DFT results

HSE06 hybrid DFT gives Na4P2S7 (Fmm2, orthorhombic) a calculated minimum direct energy gap of 3.36 eV.
r2SCAN meta-GGA gives K2Mn3O4 (Fddd, orthorhombic) a calculated VBM–CBM gap of 1.16 eV.
r2SCAN meta-GGA predicts that OsIrB2 (P-6m2, hexagonal) has a modulus of elasticity in shear of 124.5 GPa and a Young's modulus of 334 GPa.
r2SCAN meta-GGA predicts that NaCrON (Pna21) has a maximum local magnetic moment of 1.68 μ_B, a net magnetization of 0.44 T, a Fermi-level spin polarization magnitude of 100 % and an energy change from FM to the most stable non-FM ordering of 13 meV per magnetic atom.